Computed values

Hf$_2$In in P6$_3$/mmc was studied in r²SCAN, where its formation energy per atom equals -0.15 eV per atom. Within HSE, AgMn$_{12}$Se$_{12}$At in P1 is found to have a formation energy per atom of -0.97 eV per atom. Ba$_3$(O$_2$)$_4$ in I4/mmm was studied in r²SCAN, where its formation energy per atom equals -1.67 eV per atom. Mg$_3$FeO$_4$ in Pm$\bar{3}$m was studied in r2SCAN+U, where its formation energy per atom equals -2.63 eV per atom.